{"compound": "amorphous indium gallium oxide with an atomic In:Ga ratio of 1:2", "system": "Ga atom (bonded to 4 O at 1.78 to 1.93 Å), undefected host, quenched structure no. 4", "method": "HSE06 on r²SCAN geometries", "remark": "such values missed their lab check; a learned potential made the glass", "nuclear quadrupole coupling constant C_Q of ⁷¹Ga [MHz]": 21.4}